According to PBEsol+DMFT, Zn substituting for Mn in B2 NiMn (Pm-3m) (12.5% Zn) has a largest lasting moment of a d shell in the paramagnet of 3.531 μB and a largest instantaneous moment of a d shell of 3.683 μB.
According to DFT (PBEsol), a tungsten dopant on a molybdenum site (W$_\text{Mo}$) (next to 7 Mo, 6 Nb and 1 V) in NbVMo$_{3}$ (C2/c) (1 in 18) has a density of states within about 0.4 eV of the Fermi level of 0.607 states/eV per atom.
According to MACE-MPA-0 (machine-learned potential), HfAu$_{5}$(1 0 0) (C2/m) (13.2 Å film) has a surface energy of 0.91 J/m².
According to DD-r2SCANH, the neutral hydrogen self-interstitial (H$_\text{i}$) in CoC$_{4}$N$_{2}$H$_{8}$O$_{4}$ (C2/m) (38-atom cell) (remark: doubtful) has a calculated widest gap near the Fermi level of 3.025 eV.
At the r2SCAN+rVV10+SOC level, a tungsten dopant on a molybdenum site (WMo) (site 3 of 3) in Nb$_{6}$Mo$_{5}$Ge (C2/m) (1 in 10) shows a density of states within about 0.4 eV of the Fermi level of 0.582 states/eV per atom.
According to optB86b-vdW, WTlOBr$_{4}$ (P$\bar{1}$) has a density of states within about 0.4 eV of the Fermi level of 0.581 states/eV per atom.
At the hybrid DFT (HSE06) level, an arsenic dopant on a phosphorus site (AsP) in AgZnPS$_{4}$ (I$\bar{4}$) (1 in 5) (remark: doubtful: it includes the strain energy of another functional's geometry) shows a substitution energy of 1.01 eV.
According to hybrid DFT (HSE06), In substituting for Sn in ZnAl2SnN4 (Pm) (1 in 4) has a calculated widest gap near the Fermi level of 1.288 eV, a calculated gap between filled and empty levels of 0.789 eV, a net spin moment of the cell of 1 μB and a largest spin moment on one atom of 0.458 μB.
According to hybrid DFT (HSE06), B2 ScPt(1 1 0) (13.8 Å film) has a work function of 3.63 eV.
According to DFT (r2SCAN), a neutral yttrium vacancy (VY) (site 3 of 3) in CaY$_{3}$Ag$_{4}$ (P4/mmm) (32-atom cell) has a density of states within about 0.4 eV of the Fermi level of 0.715 states/eV per atom.
At the DFT (PBEsol) level, BaIn$_{4}$Sb$_{2}$ (C2/m) shows a density of states within about 0.2 eV of the Fermi level of 0.314 states/eV per atom, a shear modulus (Hill average) of 13.19 GPa, a Young's modulus (Hill average) of 35.31 GPa, a Poisson's ratio (Hill average) of 0.339, a longitudinal speed of sound in a polycrystal of 2.855 km/s and a transverse speed of sound in a polycrystal of 1.409 km/s.
According to MACE-MPA-0 (machine-learned potential), a neutral aluminum vacancy (VAl) (14-fold site) in Ru$_{3}$CoNi$_{2}$Al$_{6}$ (I4/mmm) (24-atom cell, from the pure elements) has a defect formation energy of 3.27 eV.